- amorphous In-Ga-Zn-O (In:Ga:Zn = 3:2:1), O atom (bonded to 3 In, 1 Ga and 1 Zn at 1.96 to 2.47 Å), no defects, quench #4: r2SCAN meta-GGA (remark: such values missed their lab check; a learned potential made the glass) quadrupole coupling C_Q of ¹⁷O -2.44 MHz, field-gradient asymmetry η 0.44
- amorphous ternary oxide containing indium and gallium in a mole ratio of 2 to 1, O atom (bonded to 4 In; 2.83 Å from the defect) at interstitial H (charge +1; as a hydroxyl; nearest metals In at 2.5 Å, In at 2.7 Å, Ga at 2.7 Å, In at 2.7 Å and In at 2.9 Å): LAK on r2SCAN geometries (remark: such values missed their lab check; a learned potential made the glass) quadrupole coupling C_Q of ¹⁷O 3.87 MHz
- amorphous Ga2O3 (a-Ga2O3), O atom (bonded to 3 Ga at 1.88 to 1.94 Å) (the lower in coupling of 2 such), no defects, quench #7: r2SCAN meta-GGA (remark: such values missed their lab check; a learned potential made the glass) quadrupole coupling C_Q of ¹⁷O 6.02 MHz, field-gradient asymmetry η 0.08
- amorphous ternary oxide containing indium and gallium in a mole ratio of 1 to 5, O atom (bonded to 3 Ga; 2.99 Å from the defect) at an O vacancy (charge +2; the missing O was bonded to 4 Ga; nearest metals Ga at 2.1 Å, Ga at 2.3 Å, Ga at 2.4 Å, Ga at 2.7 Å and Ga at 3.1 Å): HSE06 on r2SCAN geometries (remark: such values missed their lab check; a learned potential made the glass; includes a lasting rearrangement of the glass) quadrupole coupling C_Q of ¹⁷O 7.26 MHz
- amorphous ternary oxide containing indium and gallium in a mole ratio of 1 to 1, O atom (bonded to 2 In and 1 Ga; 3.92 Å from the defect) at interstitial H (charge +1; as a hydroxyl; nearest metals In at 2.5 Å, Ga at 2.7 Å, In at 2.7 Å, In at 2.8 Å and Ga at 2.9 Å): r2SCAN meta-GGA (remark: such values missed their lab check; a learned potential made the glass) quadrupole coupling C_Q of ¹⁷O 5.04 MHz, field-gradient asymmetry η 0.13
- amorphous ternary oxide containing gallium and zinc in a mole ratio of 1 to 1, O atom (bonded to 1 Ga and 3 Zn at 1.94 to 2.15 Å), no defects, quench #8: r2SCAN meta-GGA (remark: such values missed their lab check; a learned potential made the glass) quadrupole coupling C_Q of ¹⁷O 2.42 MHz, field-gradient asymmetry η 0.65
- amorphous ternary oxide containing indium and zinc in a mole ratio of 2 to 1, O atom (bonded to 3 In and 1 Zn; 3.93 Å from the defect) at interstitial H (charge +1; as a hydroxyl; nearest metals In at 2.6 Å, In at 2.6 Å, In at 2.6 Å, In at 2.7 Å and Zn at 2.8 Å): HSE06 on r2SCAN geometries (remark: such values missed their lab check; a learned potential made the glass; includes a lasting rearrangement of the glass) quadrupole coupling C_Q of ¹⁷O 4.27 MHz
- amorphous In-Ga-Zn-O (In:Ga:Zn = 5:1:3), O atom (bonded to 3 In at 2.04 to 2.10 Å), no defects, quench #5: HSE06 on r2SCAN geometries (remark: such values missed their lab check; a learned potential made the glass) quadrupole coupling C_Q of ¹⁷O 4.16 MHz
- amorphous ternary oxide containing indium and gallium in a mole ratio of 3 to 1, O atom (bonded to 2 In and 1 Ga; 2.62 Å from the defect) at interstitial H (charge -1; as a hydroxyl; nearest metals Ga at 2.3 Å, In at 2.4 Å, Ga at 2.6 Å, In at 2.6 Å and In at 3.4 Å): r2SCAN meta-GGA (remark: such values missed their lab check; a learned potential made the glass; it may ionize in a larger cell; metals trap two of the electrons, and in HSE06 such forms are almost never as stable as charge +1) quadrupole coupling C_Q of ¹⁷O 3.80 MHz, field-gradient asymmetry η 0.43
- amorphous In-Ga-Zn-O (In:Ga:Zn = 3:1:2), O atom (bonded to 4 In; 3.50 Å from the defect) at an O vacancy holding two H (charge +2; as one H on metal and a hydroxyl; the missing O was bonded to 1 In and 2 Zn; nearest metals Zn at 1.9 Å, Zn at 2.0 Å, In at 2.1 Å, In at 3.3 Å and Ga at 3.4 Å): HSE06 on r2SCAN geometries (remark: such values missed their lab check; a learned potential made the glass) quadrupole coupling C_Q of ¹⁷O 4.71 MHz
- amorphous In-Ga-Zn-O (In:Ga:Zn = 10:1:1), O atom (bonded to 3 In at 2.02 to 2.16 Å), no defects, quench #7: r2SCAN meta-GGA (remark: such values missed their lab check; a learned potential made the glass; the sign means little, as η is near 1) quadrupole coupling C_Q of ¹⁷O 5.07 MHz, field-gradient asymmetry η 0.96
- amorphous In-Ga-Zn oxide (In:Ga:Zn = 4:1:1), O atom (bonded to 2 In and 1 Ga at 1.91 to 2.13 Å), defect-free, quenched sample 5: r2SCAN meta-GGA (remark: such values missed their lab check; a learned potential made the glass) quadrupole coupling C_Q of ¹⁷O 5.29 MHz, field-gradient asymmetry η 0.34
- amorphous In-Ga-Zn oxide (In:Ga:Zn = 1:4:1), O atom (bonded to 1 In and 3 Ga at 1.93 to 2.25 Å), defect-free, quenched sample 5: r2SCAN meta-GGA (remark: such values missed their lab check; a learned potential made the glass) quadrupole coupling C_Q of ¹⁷O 3.47 MHz, field-gradient asymmetry η 0.58
- amorphous ternary oxide containing gallium and zinc in a mole ratio of 1 to 2, O atom (bonded to 1 Ga and 2 Zn at 1.82 to 1.94 Å), no defects, quench #3: HSE06 on r2SCAN geometries (remark: such values missed their lab check; a learned potential made the glass) quadrupole coupling C_Q of ¹⁷O 3.48 MHz
- amorphous Ga-Zn oxide (Ga:Zn = 2:1), O atom (bonded to 3 Ga at 1.86 to 1.93 Å), defect-free, quenched sample 6: r2SCAN meta-GGA (remark: such values missed their lab check; a learned potential made the glass) quadrupole coupling C_Q of ¹⁷O 5.23 MHz, field-gradient asymmetry η 0.16
- amorphous In-Ga-Zn-O (In:Ga:Zn = 1:1:2), O atom (bonded to 1 Ga and 2 Zn at 1.80 to 1.99 Å), no defects, quench #8: HSE06 on r2SCAN geometries (remark: such values missed their lab check; a learned potential made the glass) quadrupole coupling C_Q of ¹⁷O -3.86 MHz
- amorphous ternary oxide containing indium and zinc in a mole ratio of 1 to 5, O atom (bonded to 4 Zn at 1.96 to 2.12 Å), no defects, quench #6: r2SCAN meta-GGA (remark: such values missed their lab check; a learned potential made the glass) quadrupole coupling C_Q of ¹⁷O 3.69 MHz, field-gradient asymmetry η 0.30
- amorphous Ga-Zn oxide (Ga:Zn = 1:5), O atom (bonded to 1 Ga and 3 Zn; 2.94 Å from the defect) at an O vacancy holding two H (charge +2; as one H on metal and a hydroxyl; the missing O was bonded to 4 Zn; nearest metals Zn at 1.9 Å, Zn at 2.0 Å, Zn at 2.4 Å, Zn at 2.7 Å and Zn at 3.5 Å): HSE06 on r2SCAN geometries (remark: such values missed their lab check; a learned potential made the glass) quadrupole coupling C_Q of ¹⁷O -2.53 MHz
- amorphous ternary oxide containing indium and zinc in a mole ratio of 1 to 3, O atom (bonded to 4 Zn; 3.81 Å from the defect) at an O vacancy (charge 0; the missing O was bonded to 1 In and 3 Zn; nearest metals In at 1.7 Å, Zn at 1.8 Å, Zn at 2.1 Å, Zn at 2.5 Å and In at 3.3 Å): r2SCAN meta-GGA (remark: such values missed their lab check; a learned potential made the glass; it may ionize in a larger cell) quadrupole coupling C_Q of ¹⁷O 1.34 MHz, field-gradient asymmetry η 0.25
- amorphous In-Zn oxide (In:Zn = 1:2), O atom (bonded to 1 In and 2 Zn; to 2 In and 2 Zn without the defect; 1.74 Å from the defect) at interstitial H (charge -1; as a hydroxyl; nearest metals Zn at 2.3 Å, Zn at 2.4 Å, In at 2.8 Å, Zn at 3.0 Å and In at 3.0 Å): HSE06 on r2SCAN geometries (remark: such values missed their lab check; a learned potential made the glass; it may ionize in a larger cell; metals trap two of the electrons, and in HSE06 such forms are almost never as stable as charge +1) quadrupole coupling C_Q of ¹⁷O -1.55 MHz
- amorphous In-Ga-Zn oxide (In:Ga:Zn = 1:3:2), O atom (bonded to 1 In, 1 Ga and 2 Zn at 1.90 to 2.33 Å), defect-free, quenched sample 6: r2SCAN meta-GGA (remark: such values missed their lab check; a learned potential made the glass) quadrupole coupling C_Q of ¹⁷O 4.58 MHz, field-gradient asymmetry η 0.51
- amorphous Ga-Zn oxide (Ga:Zn = 5:1), O atom (bonded to 3 Ga; 3.90 Å from the defect) at an O vacancy holding two H (charge +2; as one H on metal and a hydroxyl; the missing O was bonded to 2 Ga and 1 Zn; nearest metals Ga at 1.8 Å, Ga at 2.1 Å, Zn at 2.5 Å, Ga at 2.9 Å and Ga at 3.1 Å): HSE06 on r2SCAN geometries (remark: such values missed their lab check; a learned potential made the glass) quadrupole coupling C_Q of ¹⁷O 6.02 MHz
- amorphous In-Ga-Zn-O (In:Ga:Zn = 4:2:3), O atom (bonded to 1 In and 2 Zn; 2.68 Å from the defect) at an O vacancy holding one H (charge -1; as H on metal; the missing O was bonded to 2 In and 2 Zn; nearest metals In at 1.7 Å, In at 2.1 Å, Zn at 2.3 Å, Zn at 2.3 Å and In at 3.2 Å): LAK on r2SCAN geometries (remark: such values missed their lab check; a learned potential made the glass; metals trap two of the electrons, and in HSE06 such forms are almost never as stable as charge +1) quadrupole coupling C_Q of ¹⁷O 4.03 MHz
- amorphous In-Zn oxide (In:Zn = 5:1), O atom (bonded to 4 In at 2.10 to 2.42 Å), defect-free, quenched sample 5: HSE06 on r2SCAN geometries (remark: such values missed their lab check; a learned potential made the glass) quadrupole coupling C_Q of ¹⁷O 2.61 MHz